Simulation summary

Crystal  Symmetry  Functional  G-modulus [GPa]  Young's modulus [GPa]
AlCu4Zr  F-43m, cubic  r2SCAN  47  128
Hf3Si2S  Pmmn, orthorhombic  r2SCAN  83  210
CoNaP  P4/nmm, tetragonal  r2SCAN  40  99
BiEu2O  I4/mcm, tetragonal  r2SCAN+rVV10  25  64
Ti9Hf6RbC12O6  P-31m, trigonal  r2SCAN  61  154
AlGaNi8  R-3m, rhombohedral  r2SCAN  97  252
Zn2GeTe4  I-42m, tetragonal  r2SCAN+rVV10  20  50
Ti2BC  Cmcm, orthorhombic  LDA  177  427
Nd2Ti3O9  Cm  r2SCAN  89  231
cadmium metaarsenate (CdAs2O6)  P-31m, trigonal  r2SCAN  69  181
molybdenum dioxide (MoO2)  I4/m, tetragonal  r2SCAN  59  157
Th3CeO8  R-3m, rhombohedral  r2SCAN  89  233
AgCu2O4  C2/m  r2SCAN  27  76
Al2NiMn  P-3m1, trigonal  r2SCAN  72  180
InAlS2  C2/c  r2SCAN+rVV10  9  24
CaSc3O5  Cmcm  r2SCAN  90  228
scheelite-type zirconium germanate  -  r2SCAN  98  257
Ga2GeSiSe2  R-3m, rhombohedral  r2SCAN+rVV10  25  61
Ga3InZrHf9C6Sb  P3m1, trigonal  r2SCAN  96  235
ReMo11Al8N24  Pmm2, orthorhombic  r2SCAN  201  488
CsTaP2O8  P-3, trigonal  r2SCAN+rVV10  26  58
lithium zinc nitride (LiZnN)  F-43m, cubic  r2SCAN+rVV10  97  234
Sn2Ta3Hf3C4  P-3m1, trigonal  r2SCAN  100  256
Ga2NiMg  Cmcm, orthorhombic  r2SCAN+rVV10  45  118
PdRb2Si5S12  P4/n, tetragonal  r2SCAN  8  21
Hf5Sc18LaN24  I4/mmm, tetragonal  PBEsol  166  400
ErLaO3  P3m1, trigonal  r2SCAN  33.6  93
TaNiAs2  Pnma  r2SCAN  66  174
AlW2B2  P4/mbm, tetragonal  r2SCAN  174  439
V2MnTl3KTeO12  P1, triclinic  r2SCAN  14  38
Nb2Sb3S4  P2_1/m, monoclinic  r2SCAN+D3  25  65
Al2Cd15Mg2Si6O32  P-1, triclinic  r2SCAN  38  104